Computed values

At the r2SCAN+rVV10 level, a bilayer of α-In2Se3-type Al2Te3 (fourfold side down) in AbBcA CaAbC stacking (sites lettered from the bottom, anions in capitals) (remark: not checked against measurements; rough, as the gap is nearly or fully closed) shows a valence band edge relative to the vacuum level above the top surface (at 0.26 of the distance from Γ to M) of -5.858 eV, a projected weight of the highest-energy valence band state on layer 1 from the bottom of 0.00 %, a projected weight of the highest-energy valence band state on layer 2 from the bottom of 100 %, a conduction band minimum at M relative to the top vacuum level of -5.813 eV, a share of the CBM partial charge density in layer 1 from the bottom of 98 % and a share of the CBM partial charge density in layer 2 from the bottom of 2 %.